Calculated properties

Task: estimate the r2SCAN meta-GGA result for a film, in (110) orientation, of Ba3Ag5 intermetallic (≈9 Å thick, Ba → La substitution at the outermost Ba sites).
Answer: density of states N(E) averaged over approximately E_F ± 0.2 eV 0.686 states/eV per atom

Q: What does r2SCAN meta-GGA give for the (0001) face of VAu3 intermetallic in P63/mmc (t_film = 9.2 Å) (remark: not the ground state)?
A: The density of states N(E) averaged over approximately E_F ± 0.2 eV is 0.705 states/eV per atom, the spin polarisation of the electronic states near the Fermi level is 48.34 % and the highest spin moment of any atom is 2.610 μB.

Q: What does r2SCAN+SOC give for the (10-11) face of BaMg2Ag2Ga2 intermetallic in R-3m (t_film = 11.6 Å) (remark: doubtful)?
A: The density of states N(E) averaged over approximately E_F ± 0.2 eV is 0.412 states/eV per atom.

Q: What does HSEsol give for L12 Rh3Ti(111) (t_film = 13.2 Å)?
A: The density of states N(E) averaged over approximately E_F ± 0.2 eV is 0.641 states/eV per atom.

Q: What does GGA-PBEsol give for a film, in (110) orientation, of Ta3Nb4Rh intermetallic (≈9 Å thick, Nb → V substitution at the outermost Nb sites)?
A: The density of states N(E) averaged over approximately E_F ± 0.2 eV is 1.208 states/eV per atom, the spin polarisation of the electronic states near the Fermi level is 1.18 % and the highest spin moment of any atom is 1.323 μB.

Task: estimate the HSE06 hybrid DFT result for a film, in (0001) orientation, of Mg6Ir2Rh intermetallic (thickness ≈ 8 Å, indices referred to the ordered cell, In substituted for the outermost Mg).
Answer: density of states N(E) averaged over approximately E_F ± 0.2 eV 0.203 states/eV per atom

Q: What does HSEsol give for the (010) face of Mg2PtPd3 intermetallic in Cmmm (t_film = 18.2 Å)?
A: The density of states N(E) averaged over approximately E_F ± 0.2 eV is 0.298 states/eV per atom.

Task: estimate the GAM result for RhCu5 in R32.
Answer: density of states N(E) averaged over approximately E_F ± 0.2 eV 0.427 states/eV per atom

Q: What does HSE06 hybrid DFT give for the (100) face of ScZrTi2P2 (scandium zirconium titanium phosphide) in I4mm (t_film = 5.5 Å)?
A: The density of states N(E) averaged over approximately E_F ± 0.2 eV is 0.771 states/eV per atom.

Q: What does optB88-vdW give for the (110) face of Ti2WRu intermetallic in P4/mmm (t_film = 4.3 Å)?
A: The density of states N(E) averaged over approximately E_F ± 0.2 eV is 1.235 states/eV per atom.

Task: estimate the HSEsol+SOC result for the (110) surface of ScZrRuAg in P4mm (9.0 Å film).
Answer: density of states N(E) averaged over approximately E_F ± 0.2 eV 0.516 states/eV per atom

Q: What does GGA-PBEsol give for the (101) surface of Hf4NbZn5 in P4/mmm (6.5 Å film)?
A: The density of states N(E) averaged over approximately E_F ± 0.2 eV is 1.044 states/eV per atom.

Task: estimate the r2SCAN meta-GGA result for the (100) face of CaMgAg5 intermetallic in I-4m2 (t_film = 10.6 Å) (remark: doubtful).
Answer: density of states N(E) averaged over approximately E_F ± 0.2 eV 0.369 states/eV per atom

Task: estimate the mBEEF result for the (010) face of HfZrVN3 (hafnium zirconium vanadium nitride) in Imm2 (t_film = 8.9 Å).
Answer: density of states N(E) averaged over approximately E_F ± 0.2 eV 0.208 states/eV per atom and highest spin moment of any atom 2.302 μB

Task: estimate the GGA-PBEsol result for the (10-10) face of Pd3Cu intermetallic in P63/mmc (t_film = 9.3 Å) (remark: doubtful).
Answer: density of states N(E) averaged over approximately E_F ± 0.2 eV 1.240 states/eV per atom

Task: estimate the BEEF-vdW result for the (010) face of Y2CuGe6 (yttrium copper germanide) in Amm2 (t_film = 8.0 Å).
Answer: density of states N(E) averaged over approximately E_F ± 0.2 eV 0.379 states/eV per atom

Q: What does r2SCAN+SOC give for the (001) surface of TaRh2 in Pnma (8.2 Å film)?
A: The density of states N(E) averaged over approximately E_F ± 0.2 eV is 0.543 states/eV per atom.

Q: What does GGA-PBEsol give for a film, in (001) orientation, of Fe4Al3 intermetallic (slab thickness ca. 10 Å, Miller indices {100} in the underlying cubic lattice, Si substitution at the outermost Al positions)?
A: The density of states N(E) averaged over approximately E_F ± 0.2 eV is 0.580 states/eV per atom, the spin polarisation of the electronic states near the Fermi level is -22.29 % and the highest spin moment of any atom is 2.079 μB.

Q: What does SG4 give for NiAgCu4Al2 intermetallic in R3m?
A: The density of states N(E) averaged over approximately E_F ± 0.2 eV is 0.314 states/eV per atom.

Q: What does WC give for the (11-20) face of LuLaO2 (lutetium lanthanum oxide) in R-3m (t_film = 6.7 Å)?
A: The density of states N(E) averaged over approximately E_F ± 0.2 eV is 0.537 states/eV per atom.

Task: estimate the GGA-PBEsol result for the (100) face of LaMnSi (lanthanum manganese silicide) in P4/nmm (t_film = 4.0 Å).
Answer: density of states N(E) averaged over approximately E_F ± 0.2 eV 0.670 states/eV per atom, spin polarisation of the electronic states near the Fermi level -39.70 % and highest spin moment of any atom 1.972 μB

Q: What does r2SCAN meta-GGA give for a (001) film of LaAuIn (about 12 Å thick (on the ordered crystal's own axes), with Ca for the outermost La)?
A: The density of states N(E) averaged over approximately E_F ± 0.2 eV is 0.706 states/eV per atom.

Task: estimate the HSE06 hybrid DFT result for the (110) surface of LaPt3Al2 in Cmcm (12.7 Å film).
Answer: density of states N(E) averaged over approximately E_F ± 0.2 eV 0.405 states/eV per atom

Task: estimate the r2SCAN meta-GGA result for a film, in (001) orientation, of FeCo6Ni2 intermetallic (thickness ≈ 10 Å, indices referred to the ordered cell, Pt substituted for the outermost Co).
Answer: density of states N(E) averaged over approximately E_F ± 0.2 eV 0.894 states/eV per atom, spin polarisation of the electronic states near the Fermi level -61.20 % and highest spin moment of any atom 2.995 μB